Relaxed structures from a DFT study of Li on In's site in InP (F-43m)

They can include metastable forms, forms that only their symmetry keeps from distorting, and reference structures, such as a clean host or a free molecule. Many lattices were held, and may come from another functional. Learned potentials proposed many of the starting structures, and made any amorphous part.

A supercell with the defect (107 In, 1 Li and 108 P atoms, charge -2), relaxed in r2SCAN:
216
Lattice="0 0 17.7201 0 17.7203 0 -17.7203 0 0" pbc="T T T"
In -11.84 0 0
In -5.881 0 0
In -8.86 2.949 0
In -11.818 5.902 0.001
In -5.901 5.901 -0.001
In 0 5.88 0
In -14.771 8.86 0
In -8.86 8.86 -0.001
In -2.949 8.86 0
In -5.902 11.819 0.001
In 0 11.84 0
In -8.861 14.771 0
Li -17.715 17.716 0.005
In -14.814 2.906 0.056
In -2.906 14.814 0.056
P -16.32 1.405 1.401
P -1.404 16.32 1.4
P -10.342 1.475 1.474
P -4.408 1.476 1.476
P -13.291 4.43 1.471
P -7.38 4.426 1.478
P -1.476 4.408 1.476
P -16.246 7.379 1.474
P -10.337 7.384 1.477
P -4.426 7.38 1.478
P -13.295 10.341 1.478
P -7.384 10.337 1.477
P -1.475 10.341 1.474
P -16.246 13.314 1.474
P -10.341 13.295 1.478
P -4.43 13.291 1.471
P -13.315 16.246 1.474
P -7.38 16.246 1.474
In -8.861 0 2.949
In -14.815 0.059 2.905
In -17.664 2.907 2.906
In -5.888 2.939 2.939
In -2.939 5.887 2.939
In 0 8.86 2.949
In -14.783 11.834 2.937
In -11.834 14.783 2.938
In -0.059 14.816 2.905
In -2.907 17.664 2.906
In -11.822 2.952 2.952
In -14.768 5.899 2.952
In -8.857 5.901 2.951
In -11.819 8.864 2.951
In -5.902 8.857 2.951
In -8.864 11.819 2.951
In -2.952 11.822 2.952
In -5.899 14.768 2.952
P -13.291 1.472 4.429
P -7.381 1.478 4.426
P -1.476 1.476 4.408
P -16.249 4.43 4.43
P -10.337 4.43 4.43
P -4.428 4.428 4.428
P -13.291 7.384 4.429
P -7.382 7.382 4.43
P -1.478 7.38 4.426
P -16.243 10.341 4.425
P -10.339 10.339 4.429
P -4.43 10.337 4.43
P -13.294 13.293 4.427
P -7.384 13.291 4.429
P -1.472 13.291 4.429
P -16.246 16.246 4.406
P -10.341 16.242 4.425
P -4.43 16.249 4.43
In -11.819 0.002 5.901
In -5.902 -0.001 5.902
In 0 0 5.881
In -2.939 2.939 5.887
In -14.768 2.952 5.898
In -8.857 2.952 5.901
In -11.815 5.906 5.905
In -5.902 5.902 5.902
In 0.001 5.902 5.902
In -14.769 8.864 5.901
In -8.861 8.861 5.901
In -2.952 8.857 5.901
In -11.819 11.819 5.901
In -5.906 11.815 5.905
In -0.002 11.819 5.901
In -14.783 14.783 5.886
In -8.864 14.769 5.901
In -2.953 14.768 5.898
P -16.246 1.475 7.379
P -10.337 1.478 7.383
P -4.426 1.478 7.38
P -13.291 4.43 7.383
P -7.382 4.429 7.382
P -1.478 4.426 7.38
P -16.243 7.384 7.384
P -10.336 7.384 7.384
P -4.429 7.382 7.382
P -13.291 10.339 7.381
P -7.384 10.336 7.384
P -1.478 10.337 7.383
P -16.243 13.295 7.379
P -10.339 13.291 7.381
P -4.43 13.291 7.383
P -13.295 16.243 7.379
P -7.384 16.243 7.384
P -1.475 16.246 7.379
In -14.772 0 8.86
In -8.86 0.001 8.86
In -2.949 0 8.86
In 0 2.949 8.86
In -11.819 2.952 8.863
In -5.901 2.951 8.858
In -14.769 5.902 8.863
In -8.86 5.902 8.86
In -2.951 5.901 8.858
In -11.819 8.861 8.86
In -5.902 8.86 8.86
In -0.001 8.86 8.86
In -14.769 11.819 8.856
In -8.861 11.819 8.86
In -2.952 11.819 8.863
In -11.819 14.769 8.856
In -5.902 14.769 8.863
In 0 14.771 8.86
P -13.294 1.478 10.34
P -7.383 1.477 10.337
P -1.474 1.474 10.341
P -16.242 4.426 10.34
P -10.338 4.429 10.338
P -4.429 4.429 10.338
P -13.291 7.382 10.338
P -7.383 7.383 10.337
P -1.477 7.383 10.337
P -16.243 10.337 10.336
P -10.336 10.336 10.336
P -4.429 10.338 10.338
P -13.291 13.291 10.336
P -7.382 13.291 10.338
P -1.478 13.294 10.34
P -16.246 16.246 10.341
P -10.337 16.243 10.336
P -4.426 16.242 10.34
In -11.818 -0.001 11.818
In -5.901 0.001 11.819
In 0 0 11.839
In -14.782 2.939 11.833
In -8.863 2.951 11.819
In -2.951 2.951 11.824
In -11.818 5.902 11.818
In -5.906 5.905 11.814
In -0.001 5.901 11.819
In -14.769 8.857 11.819
In -8.86 8.86 11.818
In -2.951 8.863 11.819
In -11.815 11.815 11.814
In -5.902 11.818 11.818
In 0.001 11.818 11.818
In -14.768 14.768 11.821
In -8.857 14.769 11.819
In -2.939 14.781 11.833
P -16.244 1.476 13.312
P -10.34 1.478 13.294
P -4.428 1.47 13.292
P -13.293 4.428 13.292
P -7.382 4.429 13.291
P -1.47 4.428 13.292
P -16.242 7.38 13.294
P -10.338 7.382 13.291
P -4.429 7.382 13.291
P -13.291 10.337 13.29
P -7.382 10.338 13.291
P -1.478 10.34 13.294
P -16.249 13.29 13.29
P -10.337 13.291 13.29
P -4.428 13.292 13.292
P -13.291 16.249 13.29
P -7.38 16.242 13.294
P -1.476 16.244 13.313
In -8.86 0 14.771
In -2.904 0.057 14.816
In -11.833 2.939 14.781
In -0.057 2.904 14.816
In -5.897 2.951 14.769
In -14.781 5.887 14.781
In -8.863 5.901 14.769
In -2.951 5.897 14.769
In -11.819 8.857 14.768
In -5.901 8.863 14.769
In 0 8.86 14.771
In -14.768 11.822 14.768
In -8.857 11.819 14.768
In -2.939 11.833 14.781
In -17.664 14.814 14.813
In -11.822 14.768 14.768
In -5.887 14.781 14.781
In -14.814 17.664 14.814
P -13.313 1.476 16.244
P -7.379 1.474 16.246
P -16.244 4.408 16.244
P -10.34 4.426 16.242
P -4.429 4.429 16.25
P -13.294 7.38 16.242
P -7.383 7.383 16.243
P -1.474 7.379 16.246
P -16.246 10.341 16.246
P -10.337 10.337 16.242
P -4.426 10.34 16.242
P -13.291 13.291 16.248
P -7.38 13.294 16.242
P -1.476 13.312 16.244
P -10.342 16.246 16.245
P -4.408 16.244 16.244
P -1.398 1.398 16.322
P -16.32 16.32 16.315
In -2.905 2.905 17.663
In -11.82 11.819 17.718
In -14.816 14.815 17.661
